TaRuCoGa (No. 216), ε_biax = +1% in the (111) plane; PBEsol; a-axis length 6.049 angstrom; volumetric mass density 12.32 g/cm^3; average distance from each atom to its closest neighbor 2.583 angstrom; shortest Co–X distance (X in the first shell) 2.574 angstrom; maximum first-shell bond length around cobalt 2.634 angstrom; strain perpendicular to the (111) plane -0.799 %